Calculated properties

With r²SCAN, we obtain for an O atom (bonded to 3 In; 2.91 Å from the defect) at an O vacancy (charge 0; the missing O was bonded to 2 In, 1 Ga and 1 Zn; nearest metals Ga at 1.6 Å, In at 1.9 Å, Zn at 2.0 Å, In at 2.3 Å and In at 3.6 Å) in amorphous InGaZnO4 generated with a cooling rate of 270 K/ps (remark: not checked against measurements; a learned potential made the glass; with the core hole its sign may differ) an initial-state contribution to the O 1s binding energy shift from the average over O atoms in the defect-free film of -0.34 eV and an initial-state contribution to the O 1s binding energy shift, referenced to the same atom with no defect present of 0.06 eV.